DFT results

We ran harmonic transition-state theory on r2SCAN+rVV10//rev-vdW-DF2 on the reaction Ru(chd)* → Ru(cyclo[CH2CHCHCHCHCH])* + H* on Al/Ru-terminated RuAl(110) (chd: 1,3-cyclohexadiene) (remark: the same calculation in rev-vdW-DF2 missed its lab check on barriers; the barrier may be too low, as DFT didn't follow the whole path; the slab's lower magnetic state isn't used) and found that its log10 of the forward rate constant in s⁻¹ at 200 °C is 9.8, its log10 of the forward rate constant in s⁻¹ at 300 °C is 10.3 and its log10 of the forward rate constant in s⁻¹ at 400 °C is 10.8.